Simulation summary

Compound; Space group; Theory; Remark; Formation enthalpy [eV atom⁻¹]
Pb2HfTiO6; P4/mmm; revTPSS; doubtful: it includes the strain energy of another functional's geometry; -2.4